First-principles data

r2SCAN+rVV10 with HSE06 band edges run on PbSe(110) with a KHoS2(10-14) overlayer (remark: 4f levels left out; this method missed its lab check) finished: barrier height for electrons going from PbSe to KHoS2 = 1.73 eV
r2SCAN+rVV10 with dielectric-dependent hybrid r2SCAN band edges run on P-4m2 AlInP2(001) [zincblende (100)] on F-43m AlAs(100), fit 2 (remark: not checked against measurements) finished: barrier height for electrons going from AlAs to AlInP2 = 0.07 eV
r2SCAN+rVV10 with HSE06 band edges run on Rb2S(110) with a PbSe(110) overlayer (remark: this method missed its lab check) finished: barrier height for electrons going from Rb2S to PbSe = -1.46 eV
r2SCAN+rVV10 with HSE06 band edges run on I4/mmm Bi2O2Se(103) on Ibam SiSe2(110) finished: barrier height for electrons going from SiSe2 to Bi2O2Se = -1.01 eV
r2SCAN+rVV10 with HSE06 band edges run on hexagonal ZnS(10-10) [4H polytype] with a PbSe(111) overlayer (remark: this method missed its lab check) finished: barrier height for electrons going from ZnS to PbSe = -1.52 eV
r2SCAN+rVV10 with HSE06 band edges run on Xe(111) with a SrAgP(0001) overlayer (remark: this method missed its lab check) finished: barrier height for electrons going from Xe to SrAgP = 1.05 eV
r2SCAN+rVV10 with HSE06 band edges run on t-HfO2(100) with a PbS(110) overlayer (remark: this method missed its lab check) finished: barrier height for electrons going from HfO2 to PbS = -3.28 eV
r2SCAN+rVV10 with HSE06 band edges run on TeO3(01-12) with a Bi12GeO20(100) overlayer (remark: this method missed its lab check) finished: barrier height for electrons going from TeO3 to Bi12GeO20 = 2.57 eV